Simulation summary

Formula & Symmetry & Case & Functional & Remark & Result \\
\hline
CoCu3Sn6 & P21/c & (001) surface, 13.7 Å film & PBEsol & - & density of states within about 0.2 eV of the Fermi level 0.446 states/eV per atom \\
PdPtGe & P6₃mc, #186 & (10-10) surface plane, film 3.5 angstroms in thickness & HSE06 & - & density of states within about 0.2 eV of the Fermi level 0.311 states/eV per atom \\
Mg2Au4AgAl & R-3m & (11-20) surface, 11.4 Å film & PBEsol & - & density of states within about 0.2 eV of the Fermi level 0.315 states/eV per atom \\
ZnAl & P4/nmm & - & LDA & doubtful & density of states within about 0.2 eV of the Fermi level 0.329 states/eV per atom; mean Fermi velocity 10.88 10⁵ m/s \\